Calculations on Ga$_2$InB$_3$As$_6$ (P3m1, No. 156) (in the Ga$_2$InB$_3$P$_6$ lattice) with LDA yield a density of states within about 0.4 eV of the Fermi level of 0.404 states/eV per atom.
Calculations on TiVO$_4$ (Pnc2, No. 30) with LDA yield a density of states within about 0.4 eV of the Fermi level of 0.437 states/eV per atom, a spin polarisation near the Fermi level of 88.55 % and a largest spin moment on one atom of 0.919 μB.
Calculations on TiHf$_2$NbSi$_8$ (Pmm2, No. 25) (in the TiTa$_2$NbSi$_8$ lattice) with revTPSS yield a density of states within about 0.4 eV of the Fermi level of 0.321 states/eV per atom.
With PBEsol, we obtain for Ni2Si (Pnma) (+3% uniaxial strain along [100]) a density of states within about 0.4 eV of the Fermi level of 0.395 states/eV per atom, an energy relative to the unstrained cell of 3.987 meV/atom and a uniaxial stress, positive in tension of 3.368 GPa.
With r2SCAN, we obtain for Pt$_2$MnSe$_3$ (P-3m1, No. 164) a density of states within about 0.4 eV of the Fermi level of 0.266 states/eV per atom, a spin polarisation near the Fermi level of -31.77 % and a largest spin moment on one atom of 4.257 μB.
With PBEsol, we obtain for ordered Ta$_{0.5}$Nb$_{0.5}$O$_2$ (P-42$_1$m, No. 113) (+0.75% shear deformation between [001] and [100]) a density of states within about 0.4 eV of the Fermi level of 0.457 states/eV per atom.
With PBE, we obtain for HfZrNb2O8 (P-4m2) (-1.5% biaxial strain in the (001) plane) (remark: doubtful) a density of states within about 0.4 eV of the Fermi level of 0.529 states/eV per atom.
With r2SCAN, we obtain for tetragonal Mo5Si3 (I4/mcm) (+1.5% biaxial strain in the (110) plane) a density of states within about 0.4 eV of the Fermi level of 0.603 states/eV per atom.